First-principles data

RbKBi2O6 in C2, #5 by DFT-r2SCAN -> atomic volume 18.3 A^3/atom
Tl knock-out event in InSb at −1% lattice strain by DFT-PBEsol -> Frenkel energy 2.15 eV
Rh2GaAl in Fm-3m, #225 by DFT-r2SCAN -> magnetization M 0.00 μB/atom
Pd(100)|NiO|NiO|MgO at −1% strain by VASP (PBE+U) -> work function 3.48 eV, ordering energy ΔE 73.0 meV, work per unit area to separate the interface into two free surfaces 0.780 J m-2
Mo5Sn in P4/nmm, #129 by DFT-r2SCAN -> atomic volume 17.3 A^3/atom
LaPtH in Cmcm, (111) surface by r2SCAN+rVV10 -> surface energy γ 1.00 J m-2
TiTeS in P3m1, #156 by r2SCAN+rVV10 -> density ρ 4.80 g/cc, energy above the convex hull of competing phases 24 meV per atom, cohesive energy 4.66 eV atom⁻¹, density of states at the Fermi energy 0.31 per eV per atom
CaCeUO6 in P3m1 by r2SCAN+U -> atomic volume 13.2 A^3/atom
CsPt4Al4(100) surface in I4/m, #87 by DFT-r2SCAN -> surface energy γ 0.67 J m-2
HfPdPb in P4/nmm, #129 by r2SCAN+rVV10 -> E_form -0.31 eV atom⁻¹
Li2Ce4N4S3 in R-3m, #166 by r2SCAN+rVV10 -> E_form -1.88 eV atom⁻¹
Pr2YPt2 in C2/m, #12 by DFT-r2SCAN -> atomic volume 26.6 A^3/atom